Simulation summary

[optPBE-vdW] Ag2HgSe2SnTe2 in C2: formation enthalpy = -0.1 eV per atom